Computed values

Q: What does PBEsol give for Ru2ZrN [Cmmm] (remark: without LO-TO splitting)?
A: The highest-frequency Γ mode without LO–TO splitting is 535 cm⁻¹.